gaseous Ti(iPr)(OMe)3⁻, doublet, anion of: isopropyltrimethoxotitanium; ωB97X-D3(BJ); Ti-C distance (center to ligand): 2.180 Å; shortest Ti-O distance (center to ligand): 1.900 Å; longest Ti-O distance (center to ligand): 1.928 Å; smallest C-Ti-O angle: 103 degrees; largest C-Ti-O angle: 106 degrees; smallest O-Ti-O angle: 108 degrees